{"formula": "AlPdAu6", "sg": "I4/mmm", "xc": "TM", "near-Fermi-level density of states (DOS, window half-width ≈ 0.2 eV) [states/eV per atom]": 0.305}
{"formula": "Ga2NAs", "sg": "P3m1", "case": "+1% biaxial strain in the (0001) plane, other dimensions held", "xc": "HSE06", "near-Fermi-level density of states (DOS, window half-width ≈ 0.2 eV) [states/eV per atom]": 0.093, "energy relative to the unstrained structure [meV per atom]": 2.378, "avg. in-plane stress (+ = tension) [GPa]": 2.244}
{"formula": "Zr4P2Se3S", "sg": "Pm", "case": "-2.25% uniaxial strain along [100]", "xc": "r2SCAN", "remark": "doubtful", "near-Fermi-level density of states (DOS, window half-width ≈ 0.2 eV) [states/eV per atom]": 0.327}
{"formula": "VTiB2", "sg": "Amm2", "case": "at 10 GPa", "xc": "r2SCAN+rVV10", "near-Fermi-level density of states (DOS, window half-width ≈ 0.2 eV) [states/eV per atom]": 0.421, "average band velocity magnitude at E_F [10⁵ m/s]": 4.048}
{"formula": "YTi2N3", "sg": "I4/mmm", "xc": "revTPSS", "near-Fermi-level density of states (DOS, window half-width ≈ 0.2 eV) [states/eV per atom]": 0.404}
{"formula": "MnCoNi4", "sg": "Pmm2", "case": "at 10 GPa", "xc": "vdW-DF2", "near-Fermi-level density of states (DOS, window half-width ≈ 0.2 eV) [states/eV per atom]": 1.520, "spin polarization near the Fermi level [%]": -17.37, "maximum local spin moment [μB]": 2.596}
{"formula": "Ti4WRu3", "sg": "P4/mmm", "xc": "HSE06", "near-Fermi-level density of states (DOS, window half-width ≈ 0.2 eV) [states/eV per atom]": 0.368}
{"formula": "HfTaTi2N4", "sg": "Cmmm", "case": "on the lattice of HfZrTi2N4", "xc": "PBEsol", "near-Fermi-level density of states (DOS, window half-width ≈ 0.2 eV) [states/eV per atom]": 0.437}
{"formula": "Pb2GeSi7", "sg": "Imm2", "case": "on the lattice of Sn2GeSi7", "xc": "MS2", "near-Fermi-level density of states (DOS, window half-width ≈ 0.2 eV) [states/eV per atom]": 0.036}
{"formula": "L10 VIr", "sg": "P4/mmm", "case": "+3.6% shear strain between [110] and [001]", "xc": "TASK", "near-Fermi-level density of states (DOS, window half-width ≈ 0.2 eV) [states/eV per atom]": 1.010, "average band velocity magnitude at E_F [10⁵ m/s]": 4.642}
{"formula": "α-ThSi2-type lanthanum digermanide", "case": "+1.5% uniaxial strain along [001]", "xc": "PBEsol", "remark": "doubtful", "near-Fermi-level density of states (DOS, window half-width ≈ 0.2 eV) [states/eV per atom]": 0.375}
{"formula": "WSi2C3", "sg": "Imm2", "case": "+0.75% uniaxial strain along [001]", "xc": "PBEsol", "near-Fermi-level density of states (DOS, window half-width ≈ 0.2 eV) [states/eV per atom]": 0.480, "energy relative to the unstrained structure [meV per atom]": 0.427, "uniaxial stress (tension positive) [GPa]": 1.729}